Simulation summary

With r2SCAN-D4//ωB97X-D3(BJ), we obtain for the protolytic elimination of HCl from WOCl3F + HF to form WOCl2F2 in the gas phase (remark: the same calculation in ωB97M-V missed its lab check on activation energies) an activation enthalpy at 298 K (from separated reactants, singlet path) of 6.0 kJ/mol.
With RPBE//rev-vdW-DF2, we obtain for the reaction Ru(C2H5)Cp(CO)2* → Ru(C2H5)Cp(CO)* + CO* on Ru(10-15) precovered with 8.9 CO per nm² (slab area 1.69 × 10⁻¹⁴ cm² per cell) (remark: it binds differently on the clean surface) an energy of the transition state less that on the clean surface, both relative to the gas of 3.15 eV.
With PBEsol ΔSCF on r2SCAN+rVV10 geometries, we obtain for an N atom (in a molecule with no bond to the surface; bonded to 3 C) of intact adsorbed NEt3 on Cu(111) (clean surface) (1.14 nm⁻² coverage) (remark: its lab check passed, but had no case like this; a charge-transfer final state, so the main line may lie higher) a core-level N 1s binding energy (from the Fermi level, calibrated to one measured line) of 398.99 eV.
Calculations on BCl3 adsorbed on Cl-terminated Ge(111), with one Cl on each top Ge atom (molecular adsorption, coverage 0.80 nm⁻²) with rev-vdW-DF2//r2SCAN+rVV10 (remark: not checked against measurements) yield an adsorption energy (negative if bound) of -0.25 eV.
Calculations on the aqueous cleavage of the Si-Ge bond of SiH2-Ge on an edge of a ten-atom cage cut from silicon and capped with H, as on a (100) face, with Si elsewhere (a cluster model of SiGe) by HF2⁻ (extra explicit waters: 3, etchant: 1 M, mechanism: associative) with ωB97M-V/SMD//B3LYP-D4 (remark: this method missed its lab check; the change with temperature is unreliable; rough, as its top isn't a saddle; ωB97M-V's barriers for Ge and SiGe are far above those from measured etch rates) yield a Gibbs energy barrier at 80 °C (largest rise from the reactants or any minimum reached first) of 79.5 kJ/mol and a log10 of the Eyring rate per bond in s⁻¹ (80 °C, 1 mol/L of etchant) of 1.1.
Calculations on the reaction O-H* + O-GaEt2* → (O)2GaEt* + C2H6 (later ligand exchange; following O-H* + GaEt3 → O-GaEt2* + C2H6; the grafted Ga is bonded to two O of the surface) on amorphous InGaZnO4 with 6.9 OH per nm² (1.16 nm² cell) with r2SCAN+rVV10 (remark: one patch of a glass that a learned potential made) yield a zero-point correction to the activation barrier of -0.08 eV and a zero-point correction to the reaction energy (to the separated products) of 0.00 eV.
Calculations on the reaction Zr(CH2)(CH3)Cp2* → Zr(CH3)Cp2* + CH2* on Si-terminated ZrSi2(021) (axes c < a < b) with r2SCAN+rVV10//rev-vdW-DF2 (remark: this method puts whole depositions too far uphill) yield a reaction energy (each species adsorbed separately) of -0.07 eV.
Calculations on the Si_Zn defect in ZnTe (space group F-43m, no. 216) (1×10²⁰ cm⁻³ neutral defects, silicon relaxed off-site into a vacancy–interstitial-like configuration) with r2SCAN + T-matrix and Boltzmann transport (remark: this method missed its lab check) yield a mean phonon-defect scattering rate (0.5 THz) of 0.20 ns⁻¹, a mean phonon-defect scattering rate (1 THz) of 6.7 ns⁻¹, a mean phonon-defect scattering rate (1.5 THz) of 54 ns⁻¹ and a mean phonon-defect scattering rate (2 THz) of 60 ns⁻¹.
With rev-vdW-DF2, we obtain for an ordered monolayer of the phosphonic acid C4H11O3P (R-PO(OH)2 → RPO3H* + H*, R = butyl, H* on a surface anion) on bare (100)-oriented MgO surface (surface density 4.55 molecules per nm², 2 in each cell) (remark: protons moved, so the layer isn't quite the equation's product; the molecules pull a cation off the surface, and may etch it) a number of gauche bonds in the tails of 0 per cell, a mean number of bonds to the surface of 4 per molecule and a mean bond length from the molecule's O to the surface's Mg of 2.15 Å.
Calculations on the aqueous conversion of [Ga(C2H8N2)3]³⁺ (octahedral, singlet, ligand bound by 6 amine N) to [Ga(C2H8N2)2(C2H9N2)(OH)]³⁺ (octahedral, singlet, ligand bound by 5 amine N, protonated at amine N) (balanced by liquid water; ligand, in any protonation state: ethylenediamine) with ωB97M-V/SMD//B3LYP-D4 with no outer waters (remark: not checked against measurements) yield a standard Gibbs energy change at 25 °C of 23.8 kJ/mol.
Calculations on the etch step (*Si)Ge(OH)3 + H2O(g) + H2O(g) → *SiH + Ge(OH)4(g) + H2O(g) (H2O breaking the last Ge-Si back bond, with a second H2O as the proton's relay; once the site has reacted with 2 H2O) on (2×1) Si0.5Ge0.5(100) with one hydrogen atom chemisorbed on each atom of the surface dimers (initial d(Ge-O) = 1.78, 1.79, 1.80 Å and d(Ge-Si) = 2.40 Å at the reacting Ge, 2.40 Å bond broken, cell area 1.22 nm²) with rev-vdW-DF2//r2SCAN+rVV10 (remark: not checked against measurements; may include the relief of strain in an etched pit; one random arrangement of the alloy) yield a reaction energy (from the separated reactants to the separated products) of 0.12 eV, a reaction energy (from the separated reactants to the adsorbed products, before desorption) of -0.79 eV and a desorption energy of both gaseous products of 0.91 eV.
Calculations on the Ni_C defect in C (space group Fd-3m, no. 227) (defect charge -1, electron spin 3/2, local symmetry close to Td) with PBEsol on HSE06 geometries yield a net spin on all the C atoms of 1.78 electrons and a net spin on all the Ni atoms of 1.22 electrons.
With r2SCAN+rVV10, we obtain for the etch step (*O)3Si(CH3) + HF(g) + NH3(g) → (*O)3SiF + CH4(g) + NH3(g) (HF replacing CH3, with NH3 as the proton's relay) on α-cristobalite SiO2(101) with 4.9 Si-CH3 per nm² (1.63 nm² cell) a highest occupied level of the slab (before the step, relative to vacuum) of -7.32 eV, a lowest unoccupied level of the slab (before the step, relative to vacuum) of -0.65 eV and a change in the cell's outward dipole (at the transition state, from the surface before the step) of 0.42 e Å.
Calculations on an ordered monolayer of the phosphonic acid C11H26NO3P (R-PO(OH)2 → RPO3H* + ½ H2, R = 11-aminoundecyl) on unmodified tungsten (110) (surface density 4.72 molecules per nm², 1 in each cell) with rev-vdW-DF2 (remark: not checked against measurements) yield a reaction energy per molecule (from the uncoated surface and the gas, negative if favourable) of -3.83 eV, a reaction energy per area (from the uncoated surface and the gas, negative if favourable) of -18.1 eV/nm² and a work function of the uncoated surface of 5.07 eV.
With optB86b-vdW, we obtain for a bilayer of ZrSSe (S-Zr-Se from the bottom) on PtSe2 in AbC BaC stacking (sites lettered from the bottom, anions in capitals, strained to a common lattice) (remark: not checked against measurements) an electrostatic potential step (vacuum above minus below) of -23.3 mV, an interlayer shear mode of rigid layers of 14.8 cm-1 and an interlayer breathing mode of rigid layers of 31.5 cm-1.
Calculations on the Ru_Al defect in Al3GaP4 (space group P-43m, no. 215) (ordered alloy) with DD-RSH-CAM yield a zero phonon line (electron capture at charge +1) of 1.36 eV, a relaxation energy (electron capture at charge +1) of 0.24 eV, a mean phonon energy (electron capture at charge +1) of 37 meV, a lower bound on the Huang Rhys factor (electron capture at charge +1) of 6.6, a classical barrier to nonradiative capture (electron capture at charge +1) of 1.27 eV and an emission peak if radiative (electron capture at charge +1) of 1.12 eV.